DFT results

r2SCAN gives BaY2PdO5 in P4/mbm a bulk modulus of 146 GPa.

the Boltzmann equation for a metal (on r2SCAN's electron-phonon coupling, with PBEsol's spin-orbit correction) gives L12 TaRh<sub>3</sub> a conduction-electron mean free path at 300 K calculated with r2SCAN plus any correction for spin-orbit interaction of 13.3 nm, a ρ<sub>ph</sub>(300 K) from r2SCAN with any SOC correction of 8.78 uOhm cm, a ρ(300 K) for 8 nm × 8 nm wire (r2SCAN, SOC-corrected where applicable) of 21.2 uOhm cm, a Drude momentum relaxation time of electrons at 300 K in r2SCAN, with any spin-orbit coupling correction included of 18.1 fs, a maximum-to-minimum directional resistivity ratio from r2SCAN with any spin-orbit coupling correction of 1.00 and a minimum over directions of the phonon-limited resistivity ρ at 300 K (r2SCAN, with SOC correction if any) of 8.78 uOhm cm.

r2SCAN+DMFT at 600 K with a fixed double counting, paramagnetic, with an assumed rate for phonons predicts that Fe<sub>5</sub>B<sub>2</sub> in Cmmm, #65 has a S(600 K) from paramagnetic DMFT of -5 uV/K.

r2SCAN predicts that Th<sub>3</sub>Si<sub>2</sub> in P4/mbm, #127 has a net magnetization of 0.0 μB per atom.